{"formula": "H-capped Si0.5Ge0.5(100)-(2×1) (one H per dimer atom) after uptake of 3.3 HCl per nm²", "case": "lateral cell area of 1.23 nm²", "xc": "r2SCAN+rVV10", "remark": "a rebuilt layer, which a real surface needn't reach; one random arrangement of the alloy", "total number of ruptured back bonds in the cell": 4}
{"formula": "copper (111) surface, bare before adsorption, with 9.1 × 10¹⁴ I atoms/cm² adsorbed", "case": "lateral cell area of 0.66 nm²", "xc": "r2SCAN+rVV10", "remark": "a rebuilt layer, which a real surface needn't reach", "total number of ruptured back bonds in the cell": 9}
{"formula": "molybdenum (110) surface, bare before adsorption, with 4.8 × 10¹⁴ F atoms/cm² adsorbed", "case": "lateral cell area of 0.84 nm²", "xc": "r2SCAN+rVV10", "total number of ruptured back bonds in the cell": 0.0}
{"formula": "germanium (100) surface, initially bare with p(2×2) buckled dimers, after adsorption of 3.1 × 10¹⁴ HBr molecules/cm²", "case": "lateral cell area of 1.28 nm²", "xc": "r2SCAN+rVV10", "total number of ruptured back bonds in the cell": 0.0}